* GeSbTe3 in R-3: PBEsol+D3(BJ) (remark: doubtful: differences from other cells or methods may come from unequal k-meshes, smearings or other settings) wavenumber of the lowest-lying optical phonon at the Brillouin zone centre (negative if imaginary) 47.04 1/cm
* BiMoN3 in Cmcm, -3% biaxial strain in the (001) plane, other dimensions held: HSE wavenumber of the lowest-lying optical phonon at the Brillouin zone centre (negative if imaginary) 17.73 1/cm